Calculated properties

crystal, symmetry, method, electronic permittivity by r2SCAN
SnCa2S4, Ama2, DFT-r2SCAN, 5.24